First-principles data

According to DFT (r2SCAN), Sn substituting for As in Sc4PAsSb2 (space group P2/m) (1 in 4) has a density of states within about 0.4 eV of the Fermi energy of 0.222 states/eV per atom.
According to r2SCAN+SOC, the (010) surface of In5N2AsSb2 (space group Cm) (4.0 Å film) has an IP of 5.25 eV.
According to r2SCAN+rVV10+SOC, tetragonal TaNbIn (space group I4mm, #107) has a density of states within about 0.2 eV of the Fermi energy of 0.699 states/eV per atom and an average Fermi velocity of 3.865 10⁵ m/s.
At the vdW-DF3-opt2 level, a sheet of Ge2SnF8 (space group C2/m) (2 layers) shows an EA of 3.87 eV.
At the hybrid DFT (HSE06) level, rhombohedral Mg₂Zn₃S₄Te (space group R3m, #160) shows a cell length a of 3.990 Å, a c-axis length of 49.70 Å, a mass density of 3.639 g cm⁻³, a mean distance to the closest neighbouring atom of 2.406 Å and a separation of the closest pair of atoms of 2.346 Å.
According to DFT (r2SCAN), monoclinic Cd₂Zn₃Hg₃S₂Te₆ (space group C2, #5) has a mass density of 6.387 g cm⁻³, a mean distance to the closest neighbouring atom of 2.573 Å, a cell length a of 8.855 Å, a b-axis lattice constant of 12.35 Å, a c-axis length of 8.809 Å and a β (conventional cell) of 90.08 degrees.
According to hybrid DFT (HSE06), an iron-for-ruthenium substitution in tetragonal RuSn₂ (space group I4/mcm, #140) (1 in 8) has a density of states within about 0.4 eV of the Fermi energy of 0.397 states/eV per atom, a spin polarization near the Fermi level of -8.31 %, a net spin magnetisation per cell of 3.491 μB and a highest spin moment of any atom of 3.007 μB.
At the DFT (r2SCAN) level, Nb4MnFe5Al2 (space group Amm2) shows a density of states within about 0.4 eV of the Fermi energy of 0.710 states/eV per atom, a spin polarization near the Fermi level of 40.16 %, a Voigt–Reuss–Hill shear modulus of 110.3 GPa, a Young's modulus (Voigt–Reuss–Hill average) of 274.8 GPa, a highest spin moment of any atom of 2.167 μB and a ΔH_mix relative to Nb₂Mn₃Al (P63/mmc) and Nb₂Fe₃Al (P63/mmc) of -13.26 meV/atom.
At the DFT (r2SCAN) level, a germanium-for-arsenic substitution in hexagonal Ta₄C₂SbAs (space group P-6m2, #187) (1 in 4) shows a cell length a of 3.346 Å, a c-axis length of 12.35 Å, an average bond length at the dopant site (6 nearest neighbors) of 2.656 Å and a per-atom volume change ΔV/V0 of -0.125 %.
According to DFT (r2SCAN), the (110) surface of Ti3NbFe2 (space group P4/mmm) (8.3 Å film) has a work function of 4.32 eV.
At the DFT (PBEsol) level, the (001) surface of ScBiO3 (space group P21/c) (11.3 Å film) shows an EA of 2.64 eV.
At the HSE12s level, a (100) slab of tetragonal Sr₂TiO₃F₂ (space group P4/nmm, #129) (3.8 Å film) (remark: doubtful: it includes the strain energy of another functional's geometry) shows a γ_surf of 0.53 J/m².
According to r2SCAN+D3(BJ), a fluorine-for-oxygen substitution (next to 1 Ca and 2 Sn) in monoclinic K₂CaSnO₄ (space group P2/m, #10) (1 in 16) has a theoretical widest band gap in the vicinity of the Fermi level of 2.432 eV and a theoretical occupied-unoccupied gap of 0.000 eV.
At the hybrid DFT (HSE06) level, a germanium-for-boron substitution in orthorhombic Li₂B₂S₅ (space group Cmcm, #63) (1 in 8) shows a theoretical widest band gap in the vicinity of the Fermi level of 1.286 eV, a theoretical occupied-unoccupied gap of 1.286 eV, a net spin magnetisation per cell of 1 μB and a highest spin moment of any atom of 0.212 μB.
At the DFT (r2SCAN) level, a (110) slab of tetragonal VRh₃Ga₂ (space group P4/mmm, #123) (4.0 Å film) shows a density of states within about 0.2 eV of the Fermi energy of 0.937 states/eV per atom.
According to DFT (r2SCAN), Sc substituting for V in MoVSe2Te2 (space group P3m1) (1 in 4) (remark: doubtful: it includes the strain energy of another functional's geometry) has a substitution energy of -1.01 eV.
According to HSE06+D3(BJ), Ti3Sn6S6PSe11 (space group Cm) has a density of states within about 0.4 eV of the Fermi energy of 0.318 states/eV per atom.
According to hybrid DFT (HSE06), Cl substituting for O (next to 1 Bi) in La6BiO12 (space group R-3) (1 in 24) (remark: doubtful: the cell isn't fully relaxed) has a density of states within about 0.4 eV of the Fermi energy of 0.540 states/eV per atom.
According to PET-OMat-S (machine-learned potential), hexagonal BaMo₃Te₃ (space group P6₃/m, #176) has a Voigt–Reuss–Hill shear modulus of 24.47 GPa, a Young's modulus (Voigt–Reuss–Hill average) of 61.86 GPa, a second-order elastic constant C11 of 56.00 GPa, a second-order elastic constant C12 of 26.60 GPa, a second-order elastic constant C13 of 26.59 GPa and a second-order elastic constant C33 of 155.9 GPa.
According to DFT (r2SCAN), orthorhombic Zr₃As₂ (space group Pnma, #62) has a volume of 20.2 Å³ per atom.
According to HSE06+D3, a free-standing 2D crystal of triclinic Re₂SSe₃ (space group P-1, #2) (2 layers) has a mean distance to the closest neighbouring atom of 2.403 Å, a thickness between the outermost atoms of 9.839 Å and a mean interlayer d-spacing of 6.404 Å.
According to WC, a (10-10) slab of hexagonal Ca₃Au₂AgIn₃ (space group P-62m, #189) (20.5 Å film) (remark: doubtful: it includes the strain energy of another functional's geometry) has a γ_surf of 1.09 J/m².
According to DFT (r2SCAN), a neutral copper interstitial in rhombohedral RbYTl₂Cl₆ (space group R3, #146) (30-atom cell) (remark: doubtful) has a net spin magnetisation per cell of 0.307 μB and a highest spin moment of any atom of 0.058 μB.
At the hybrid DFT (HSE06) level, C substituting for B in CaPt3B (space group P-6m2) (1 in 6) shows a substitution energy of 3.16 eV.